First-principles data

transition-state theory with Eckart tunneling on CCSD(T)//ωB97X-D3(BJ) predicts that the protonolysis reaction Ti(OH)3Br(g) + H2O(g) → Ti(OH)4(g) + HBr(g) (remark: the same calculation in ωB97M-V missed its lab check on rates; its basis overbinds saddles with such heavy atoms, so the barrier is probably too low) has a log10 of the high-pressure-limit rate constant (cm³ molecule⁻¹ s⁻¹) at 100 °C of -17.1, a log10 of the high-pressure-limit rate constant (cm³ molecule⁻¹ s⁻¹) at 200 °C of -16.4, a log10 of the high-pressure-limit rate constant (cm³ molecule⁻¹ s⁻¹) at 300 °C of -15.9 and a log10 of the high-pressure-limit rate constant (cm³ molecule⁻¹ s⁻¹) at 400 °C of -15.6.
transition-state theory with Eckart tunneling on r2SCAN-D4//ωB97X-D3(BJ) gives the gas-phase protolysis WH2Cp2 + (CH3)2NNH2 → WH(CH3N(CH3)NH)Cp2 + H2 (remark: the same calculation in ωB97M-V missed its lab check on rates) a log10 of the high-pressure-limit rate constant (cm³ molecule⁻¹ s⁻¹) at 100 °C of -50.7, a log10 of the high-pressure-limit rate constant (cm³ molecule⁻¹ s⁻¹) at 200 °C of -43.2, a log10 of the high-pressure-limit rate constant (cm³ molecule⁻¹ s⁻¹) at 300 °C of -38.3 and a log10 of the high-pressure-limit rate constant (cm³ molecule⁻¹ s⁻¹) at 400 °C of -34.8.
transition-state theory with Eckart tunneling on ωB97M-V//ωB97X-D3(BJ) gives the protonolysis reaction Ta(CH3)Cl4(g) + HCl(g) → TaCl5(g) + CH4(g) (remark: this method missed its lab check on rates) a log10 of the high-pressure-limit rate constant (cm³ molecule⁻¹ s⁻¹) at 100 °C of -18.8, a log10 of the high-pressure-limit rate constant (cm³ molecule⁻¹ s⁻¹) at 200 °C of -17.7, a log10 of the high-pressure-limit rate constant (cm³ molecule⁻¹ s⁻¹) at 300 °C of -16.9 and a log10 of the high-pressure-limit rate constant (cm³ molecule⁻¹ s⁻¹) at 400 °C of -16.4.
transition-state theory with Eckart tunneling on r2SCAN-D4//ωB97X-D3(BJ) predicts that the gas-phase abstraction Ir(acac)3 + H → Ir(CH3C(O)CHC(CH2)O)(acac)2 + H2 (acac: acetylacetonate) (remark: not checked against measurements) has a log10 of the high-pressure-limit rate constant (cm³ molecule⁻¹ s⁻¹) at 100 °C of -10.2, a log10 of the high-pressure-limit rate constant (cm³ molecule⁻¹ s⁻¹) at 200 °C of -10.2, a log10 of the high-pressure-limit rate constant (cm³ molecule⁻¹ s⁻¹) at 300 °C of -10.1 and a log10 of the high-pressure-limit rate constant (cm³ molecule⁻¹ s⁻¹) at 400 °C of -10.0.
transition-state theory with Eckart tunneling on PW6B95-D3(BJ)//ωB97X-D3(BJ) gives the bimolecular gas-phase insertion step SiHCl + Si(CH3)4 → CH3SiHClSi(CH3)2CH3 (remark: the same calculation in ωB97M-V missed its lab check on rates; may be far slower at low pressure) a log10 of the high-pressure-limit rate constant (cm³ molecule⁻¹ s⁻¹) at 100 °C of -22.8, a log10 of the high-pressure-limit rate constant (cm³ molecule⁻¹ s⁻¹) at 200 °C of -21.1, a log10 of the high-pressure-limit rate constant (cm³ molecule⁻¹ s⁻¹) at 300 °C of -19.9 and a log10 of the high-pressure-limit rate constant (cm³ molecule⁻¹ s⁻¹) at 400 °C of -19.0.
transition-state theory with Eckart tunneling on r2SCAN-D4//ωB97X-D3(BJ) (ωB97X-V for some structures) gives the gas-phase ligand exchange Ru(acac)2(CO)2 + SiH2I2 → Ru(acac)I(CO)2 + SiH2IOC(CH3)(CHC(CH3)(O)) (acac: acetylacetonate) (remark: not checked against measurements) a log10 of the high-pressure-limit rate constant (cm³ molecule⁻¹ s⁻¹) at 100 °C of -26.7, a log10 of the high-pressure-limit rate constant (cm³ molecule⁻¹ s⁻¹) at 200 °C of -24.5, a log10 of the high-pressure-limit rate constant (cm³ molecule⁻¹ s⁻¹) at 300 °C of -23.0 and a log10 of the high-pressure-limit rate constant (cm³ molecule⁻¹ s⁻¹) at 400 °C of -22.0.
transition-state theory with Eckart tunneling on r2SCAN-D4//ωB97X-D3(BJ) predicts that the gas-phase reaction Ru(C2H5)Cp(CO)2 + SiH3NHSiH3 → Ru(N(SiH3)2)Cp(CO)2 + C2H6 (second reactant: a molecular model of an imide bridge; surface modeled: silicon nitride) (remark: not checked against measurements; one step's saddle wasn't found in DFT) has a log10 of the high-pressure-limit rate constant (cm³ molecule⁻¹ s⁻¹) at 100 °C of -42.4, a log10 of the high-pressure-limit rate constant (cm³ molecule⁻¹ s⁻¹) at 200 °C of -36.8, a log10 of the high-pressure-limit rate constant (cm³ molecule⁻¹ s⁻¹) at 300 °C of -33.0 and a log10 of the high-pressure-limit rate constant (cm³ molecule⁻¹ s⁻¹) at 400 °C of -30.4.
transition-state theory with Eckart tunneling on ωB97M-V//ωB97X-D3(BJ) predicts that the gas-phase protolysis Ti(CH3)2Cp2 + HCl → Ti(CH3)2CpCl + CpH (remark: this method missed its lab check on rates; a lower saddle may exist) has a log10 of the high-pressure-limit rate constant (cm³ molecule⁻¹ s⁻¹) at 100 °C of -32.8, a log10 of the high-pressure-limit rate constant (cm³ molecule⁻¹ s⁻¹) at 200 °C of -28.6, a log10 of the high-pressure-limit rate constant (cm³ molecule⁻¹ s⁻¹) at 300 °C of -25.9 and a log10 of the high-pressure-limit rate constant (cm³ molecule⁻¹ s⁻¹) at 400 °C of -23.9.
transition-state theory with Eckart tunneling on r2SCAN-D4//ωB97X-D3(BJ) gives the gas-phase ligand exchange via proton transfer MoF5 + CH3CH(CH3)OH → Mo(CH3CH(CH3)O)F4 + HF (remark: the same calculation in ωB97M-V missed its lab check on rates; overstated, as the saddle lies below the reactants) a log10 of the high-pressure-limit rate constant (cm³ molecule⁻¹ s⁻¹) at 100 °C of -10.5, a log10 of the high-pressure-limit rate constant (cm³ molecule⁻¹ s⁻¹) at 200 °C of -11.6, a log10 of the high-pressure-limit rate constant (cm³ molecule⁻¹ s⁻¹) at 300 °C of -12.2 and a log10 of the high-pressure-limit rate constant (cm³ molecule⁻¹ s⁻¹) at 400 °C of -12.7.
transition-state theory with Eckart tunneling on PW6B95-D3(BJ)//ωB97X-D3(BJ) predicts that CH3OH oxidative addition at Ir(Me-amd)(CO) forming IrH(Me-amd)(CH3O)(CO) in the gas phase (Me-amd: N,N'-dimethylacetamidinate) (remark: the same calculation in ωB97M-V missed its lab check on rates; overstated, as the saddle lies below the reactants; may be far slower at low pressure) has a log10 of the high-pressure-limit rate constant (cm³ molecule⁻¹ s⁻¹) at 100 °C of -10.3, a log10 of the high-pressure-limit rate constant (cm³ molecule⁻¹ s⁻¹) at 200 °C of -11.2, a log10 of the high-pressure-limit rate constant (cm³ molecule⁻¹ s⁻¹) at 300 °C of -11.9 and a log10 of the high-pressure-limit rate constant (cm³ molecule⁻¹ s⁻¹) at 400 °C of -12.3.
transition-state theory with Eckart tunneling on ωB97M-V//ωB97X-D3(BJ) gives Zr(N(CH3)2)4 + Si2H6 → ZrH(N(CH3)2)3 + CH3N(CH3)SiH2SiH3 (gas phase) (remark: not checked against measurements) a log10 of the high-pressure-limit rate constant (cm³ molecule⁻¹ s⁻¹) at 100 °C of -18.7, a log10 of the high-pressure-limit rate constant (cm³ molecule⁻¹ s⁻¹) at 200 °C of -18.1, a log10 of the high-pressure-limit rate constant (cm³ molecule⁻¹ s⁻¹) at 300 °C of -17.7 and a log10 of the high-pressure-limit rate constant (cm³ molecule⁻¹ s⁻¹) at 400 °C of -17.3.
transition-state theory with Eckart tunneling on ωB97M-V//ωB97X-D3(BJ) predicts that the gas-phase ligand exchange MoCp2Cl2 + AlCl3 → MoCpCl3 + AlCpCl2 (remark: not checked against measurements; one step's saddle wasn't found in DFT; needs a change of spin, so may be far slower; another path, which needs no crossing of spins, may set the rate; the pair may be trapped as a complex) has a log10(k_∞/cm³ molecule⁻¹ s⁻¹) at 100 °C on the triplet surface of -23.3, a log10(k_∞/cm³ molecule⁻¹ s⁻¹) at 200 °C on the triplet surface of -21.5, a log10(k_∞/cm³ molecule⁻¹ s⁻¹) at 300 °C on the triplet surface of -20.3 and a log10(k_∞/cm³ molecule⁻¹ s⁻¹) at 400 °C on the triplet surface of -19.4.
transition-state theory with Eckart tunneling on PW6B95-D3(BJ)//ωB97X-D3(BJ) predicts that the protonolysis reaction SiHF3(g) + H2(g) → SiH2F2(g) + HF(g) (remark: the same calculation in ωB97M-V missed its lab check on rates) has a log10 of the high-pressure-limit rate constant (cm³ molecule⁻¹ s⁻¹) at 100 °C of -46.9, a log10 of the high-pressure-limit rate constant (cm³ molecule⁻¹ s⁻¹) at 200 °C of -39.4, a log10 of the high-pressure-limit rate constant (cm³ molecule⁻¹ s⁻¹) at 300 °C of -34.5 and a log10 of the high-pressure-limit rate constant (cm³ molecule⁻¹ s⁻¹) at 400 °C of -31.1.
transition-state theory with Eckart tunneling on CCSD(T)//ωB97X-D3(BJ) predicts that the gas-phase oxidative addition Pt(CH3)2(CO) + SiH2Cl2 → Pt(SiH2Cl)(CH3)2Cl(CO) (remark: the same calculation in ωB97M-V missed its lab check on rates; overstated, as the saddle lies below the reactants; may be far slower at low pressure; its basis overbinds saddles with such heavy atoms, so the barrier is probably too low) has a log10 of the high-pressure-limit rate constant (cm³ molecule⁻¹ s⁻¹) at 100 °C of -13.5, a log10 of the high-pressure-limit rate constant (cm³ molecule⁻¹ s⁻¹) at 200 °C of -13.9, a log10 of the high-pressure-limit rate constant (cm³ molecule⁻¹ s⁻¹) at 300 °C of -14.2 and a log10 of the high-pressure-limit rate constant (cm³ molecule⁻¹ s⁻¹) at 400 °C of -14.3.
transition-state theory with Eckart tunneling on r2SCAN-D4//ωB97X-D3(BJ) gives the gas-phase abstraction Zn(C2H5)2 + NH2 → Zn(C2H4)(C2H5) + NH3 (remark: overstated, as the saddle lies below the reactants) a log10 of the high-pressure-limit rate constant (cm³ molecule⁻¹ s⁻¹) at 100 °C of -9.2, a log10 of the high-pressure-limit rate constant (cm³ molecule⁻¹ s⁻¹) at 200 °C of -9.4, a log10 of the high-pressure-limit rate constant (cm³ molecule⁻¹ s⁻¹) at 300 °C of -9.8 and a log10 of the high-pressure-limit rate constant (cm³ molecule⁻¹ s⁻¹) at 400 °C of -10.2.
transition-state theory with Eckart tunneling on ωB97M-V//ωB97X-D3(BJ) predicts that the CpMo(CO)2(allyl) + SiH2Cl2 → CpMo(CO)2H + SiHCl2CH2CHCH2 exchange in the gas phase (remark: not checked against measurements; part of the path wasn't followed, so the barrier may be higher) has a log10 of the high-pressure-limit rate constant (cm³ molecule⁻¹ s⁻¹) at 100 °C of -35.1, a log10 of the high-pressure-limit rate constant (cm³ molecule⁻¹ s⁻¹) at 200 °C of -31.0, a log10 of the high-pressure-limit rate constant (cm³ molecule⁻¹ s⁻¹) at 300 °C of -28.3 and a log10 of the high-pressure-limit rate constant (cm³ molecule⁻¹ s⁻¹) at 400 °C of -26.4.
transition-state theory with Eckart tunneling on r2SCAN-D4//ωB97X-D3(BJ) predicts that the gas-phase reaction Mo(MeCp)(CO)(NO) + Si(NH2)(OSiH3)3 → MoH(NHSi(OSiH3)3)(MeCp)(CO)(NO) (second reactant: a molecular model of an amino group on oxide; surface modeled: silicon oxynitride) (remark: not checked against measurements; overstated, as the saddle lies below the reactants; the pair may be trapped as a complex) has a log10 of the high-pressure-limit rate constant (cm³ molecule⁻¹ s⁻¹) at 100 °C of -13.0, a log10 of the high-pressure-limit rate constant (cm³ molecule⁻¹ s⁻¹) at 200 °C of -14.0, a log10 of the high-pressure-limit rate constant (cm³ molecule⁻¹ s⁻¹) at 300 °C of -14.7 and a log10 of the high-pressure-limit rate constant (cm³ molecule⁻¹ s⁻¹) at 400 °C of -15.1.
transition-state theory with Eckart tunneling on ωB97M-V//ωB97X-D3(BJ) gives the protonolysis reaction Ta(CH3)3ClF(g) + HF(g) → Ta(CH3)3F2(g) + HCl(g) (remark: this method missed its lab check on rates) a log10 of the high-pressure-limit rate constant (cm³ molecule⁻¹ s⁻¹) at 100 °C of -16.7, a log10 of the high-pressure-limit rate constant (cm³ molecule⁻¹ s⁻¹) at 200 °C of -16.0, a log10 of the high-pressure-limit rate constant (cm³ molecule⁻¹ s⁻¹) at 300 °C of -15.5 and a log10 of the high-pressure-limit rate constant (cm³ molecule⁻¹ s⁻¹) at 400 °C of -15.1.
transition-state theory with Eckart tunneling on ωB97M-V//ωB97X-D3(BJ) predicts that the gas-phase silylation W((CH3)3CN)2(N(CH3)2)2 + Si2H6 → W((CH3)3CN)2(N(CH3)2)(SiH3) + SiH3N(CH3)2 (remark: not checked against measurements) has a log10 of the high-pressure-limit rate constant (cm³ molecule⁻¹ s⁻¹) at 100 °C of -28.5, a log10 of the high-pressure-limit rate constant (cm³ molecule⁻¹ s⁻¹) at 200 °C of -26.0, a log10 of the high-pressure-limit rate constant (cm³ molecule⁻¹ s⁻¹) at 300 °C of -24.4 and a log10 of the high-pressure-limit rate constant (cm³ molecule⁻¹ s⁻¹) at 400 °C of -23.2.
transition-state theory with Eckart tunneling on r2SCAN-D4//ωB97X-D3(BJ) predicts that the silyl-transfer reaction Ti(CH3)Cl3 + SiHCl3 → Ti(SiCl3)Cl3 + CH4 in the gas phase (remark: not checked against measurements) has a log10 of the high-pressure-limit rate constant (cm³ molecule⁻¹ s⁻¹) at 100 °C of -30.3, a log10 of the high-pressure-limit rate constant (cm³ molecule⁻¹ s⁻¹) at 200 °C of -27.2, a log10 of the high-pressure-limit rate constant (cm³ molecule⁻¹ s⁻¹) at 300 °C of -25.2 and a log10 of the high-pressure-limit rate constant (cm³ molecule⁻¹ s⁻¹) at 400 °C of -23.7.
transition-state theory with Eckart tunneling on r2SCAN-D4//ωB97X-D3(BJ) predicts that gas-phase ligand exchange between WBr5 and SiH2Cl2 to form WBr4Cl and SiH2BrCl (remark: not checked against measurements; strong spin-orbit coupling is left out) has a log10 of the high-pressure-limit rate constant (cm³ molecule⁻¹ s⁻¹) at 100 °C of -24.9, a log10 of the high-pressure-limit rate constant (cm³ molecule⁻¹ s⁻¹) at 200 °C of -23.0, a log10 of the high-pressure-limit rate constant (cm³ molecule⁻¹ s⁻¹) at 300 °C of -21.7 and a log10 of the high-pressure-limit rate constant (cm³ molecule⁻¹ s⁻¹) at 400 °C of -20.7.
transition-state theory with Eckart tunneling on PBE0-D3(BJ)//ωB97X-D3(BJ) predicts that the gas-phase protolysis TaH3Cp2 + CH3OH → TaH2(CH3O)Cp2 + H2 (remark: the same calculation in ωB97M-V missed its lab check on rates) has a log10 of the high-pressure-limit rate constant (cm³ molecule⁻¹ s⁻¹) at 100 °C of -32.4, a log10 of the high-pressure-limit rate constant (cm³ molecule⁻¹ s⁻¹) at 200 °C of -28.6, a log10 of the high-pressure-limit rate constant (cm³ molecule⁻¹ s⁻¹) at 300 °C of -26.0 and a log10 of the high-pressure-limit rate constant (cm³ molecule⁻¹ s⁻¹) at 400 °C of -24.2.
transition-state theory with Eckart tunneling on r2SCAN-D4//ωB97X-D3(BJ) gives the gas-phase oxidative addition Ir(acac)(CO)2 + H2S → IrH(acac)(SH)(CO)2 (acac: acetylacetonate) (remark: the same calculation in ωB97M-V missed its lab check on rates; may be far slower at low pressure) a log10 of the high-pressure-limit rate constant (cm³ molecule⁻¹ s⁻¹) at 100 °C of -22.7, a log10 of the high-pressure-limit rate constant (cm³ molecule⁻¹ s⁻¹) at 200 °C of -20.7, a log10 of the high-pressure-limit rate constant (cm³ molecule⁻¹ s⁻¹) at 300 °C of -19.3 and a log10 of the high-pressure-limit rate constant (cm³ molecule⁻¹ s⁻¹) at 400 °C of -18.3.
transition-state theory with Eckart tunneling on PW6B95-D3(BJ)//ωB97X-D3(BJ) gives the gas-phase silylation ScCp2Cl + SiH4 → Sc(SiH3)CpCl + CpH (remark: not checked against measurements) a log10 of the high-pressure-limit rate constant (cm³ molecule⁻¹ s⁻¹) at 100 °C of -38.0, a log10 of the high-pressure-limit rate constant (cm³ molecule⁻¹ s⁻¹) at 200 °C of -31.5, a log10 of the high-pressure-limit rate constant (cm³ molecule⁻¹ s⁻¹) at 300 °C of -27.2 and a log10 of the high-pressure-limit rate constant (cm³ molecule⁻¹ s⁻¹) at 400 °C of -24.5.
transition-state theory with Eckart tunneling on r2SCAN-D4//ωB97X-D3(BJ) predicts that the gas-phase addition of HCHO to MoO2(acac)2 giving Mo(HCOO)(acac)2(OH) (acac: acetylacetonate) (remark: not checked against measurements; needs a change of spin, so may be far slower; may be far slower at low pressure; a path in another spin may be far faster) has a log10(k_∞/cm³ molecule⁻¹ s⁻¹) at 100 °C on the triplet surface of -42.9, a log10(k_∞/cm³ molecule⁻¹ s⁻¹) at 200 °C on the triplet surface of -36.7, a log10(k_∞/cm³ molecule⁻¹ s⁻¹) at 300 °C on the triplet surface of -32.7 and a log10(k_∞/cm³ molecule⁻¹ s⁻¹) at 400 °C on the triplet surface of -29.8.
transition-state theory with Eckart tunneling on ωB97M-V//ωB97X-D3(BJ) (ωB97X-V for some structures) predicts that the protonolysis reaction ReCl5(g) + HI(g) → ReCl4I(g) + HCl(g) (remark: this method missed its lab check on rates; strong spin-orbit coupling is left out) has a log10 of the high-pressure-limit rate constant (cm³ molecule⁻¹ s⁻¹) at 100 °C of -17.0, a log10 of the high-pressure-limit rate constant (cm³ molecule⁻¹ s⁻¹) at 200 °C of -16.2, a log10 of the high-pressure-limit rate constant (cm³ molecule⁻¹ s⁻¹) at 300 °C of -15.6 and a log10 of the high-pressure-limit rate constant (cm³ molecule⁻¹ s⁻¹) at 400 °C of -15.1.
transition-state theory with Eckart tunneling on r2SCAN-D4//ωB97X-D3(BJ) predicts that the protonolysis reaction TaCl5(g) + CH3SH(g) → Ta(CH3S)Cl4(g) + HCl(g) (remark: the same calculation in ωB97M-V missed its lab check on rates) has a log10 of the high-pressure-limit rate constant (cm³ molecule⁻¹ s⁻¹) at 100 °C of -16.0, a log10 of the high-pressure-limit rate constant (cm³ molecule⁻¹ s⁻¹) at 200 °C of -15.7, a log10 of the high-pressure-limit rate constant (cm³ molecule⁻¹ s⁻¹) at 300 °C of -15.4 and a log10 of the high-pressure-limit rate constant (cm³ molecule⁻¹ s⁻¹) at 400 °C of -15.1.
transition-state theory with Eckart tunneling on CCSD(T)//ωB97X-D3(BJ) gives the protonolysis reaction Nb(CH3O)Cl4(g) + CH3OH(g) → Nb(CH3O)2Cl3(g) + HCl(g) (remark: the same calculation in ωB97M-V missed its lab check on rates; overstated, as the saddle lies below the reactants; its basis overbinds saddles with such heavy atoms, so the barrier is probably too low) a log10 of the high-pressure-limit rate constant (cm³ molecule⁻¹ s⁻¹) at 100 °C of -13.8, a log10 of the high-pressure-limit rate constant (cm³ molecule⁻¹ s⁻¹) at 200 °C of -14.0, a log10 of the high-pressure-limit rate constant (cm³ molecule⁻¹ s⁻¹) at 300 °C of -14.1 and a log10 of the high-pressure-limit rate constant (cm³ molecule⁻¹ s⁻¹) at 400 °C of -14.1.
transition-state theory with Eckart tunneling on ωB97M-V//ωB97X-D3(BJ) predicts that the silyl-transfer reaction SiH3N(CH3)2 + Si2Cl6 → CH3N(CH3)SiH2SiCl3 + SiHCl3 in the gas phase (remark: not checked against measurements) has a log10 of the high-pressure-limit rate constant (cm³ molecule⁻¹ s⁻¹) at 100 °C of -44.3, a log10 of the high-pressure-limit rate constant (cm³ molecule⁻¹ s⁻¹) at 200 °C of -38.3, a log10 of the high-pressure-limit rate constant (cm³ molecule⁻¹ s⁻¹) at 300 °C of -34.3 and a log10 of the high-pressure-limit rate constant (cm³ molecule⁻¹ s⁻¹) at 400 °C of -31.5.
transition-state theory with Eckart tunneling on ωB97M-V//ωB97X-D3(BJ) (ωB97X-V for some structures) predicts that the gas-phase reaction MoO2(acac)2 + cyclo[NHSiH2NHSiH2] → MoO2(NHSiH2NHSiH2OC(CH3)(CHC(O)(CH3)))(acac) (second reactant: a molecular model of a silazane ring of two Si; surface modeled: silicon nitride; acac: acetylacetonate) (remark: not checked against measurements; another of the model's groups binds in the highest saddle, which may lie too low; a structure keeps a stray imaginary mode; part of the path wasn't followed, so the barrier may be higher) has a log10 of the high-pressure-limit rate constant (cm³ molecule⁻¹ s⁻¹) at 100 °C of -20.1, a log10 of the high-pressure-limit rate constant (cm³ molecule⁻¹ s⁻¹) at 200 °C of -19.4, a log10 of the high-pressure-limit rate constant (cm³ molecule⁻¹ s⁻¹) at 300 °C of -18.8 and a log10 of the high-pressure-limit rate constant (cm³ molecule⁻¹ s⁻¹) at 400 °C of -18.5.
transition-state theory with Eckart tunneling on r2SCAN-D4//ωB97X-D3(BJ) predicts that the gas-phase ligand exchange Ta(N(CH3)2)5 + AlH(CH3)2 → TaH(N(CH3)2)4 + Al(N(CH3)2)(CH3)2 (remark: not checked against measurements; in ωB97M-V at 300 °C it's limited by collisions, so only an upper bound; overstated, as the saddle lies below the reactants) has a log10 of the high-pressure-limit rate constant (cm³ molecule⁻¹ s⁻¹) at 100 °C of -9.5, a log10 of the high-pressure-limit rate constant (cm³ molecule⁻¹ s⁻¹) at 200 °C of -9.5, a log10 of the high-pressure-limit rate constant (cm³ molecule⁻¹ s⁻¹) at 300 °C of -9.4 and a log10 of the high-pressure-limit rate constant (cm³ molecule⁻¹ s⁻¹) at 400 °C of -9.4.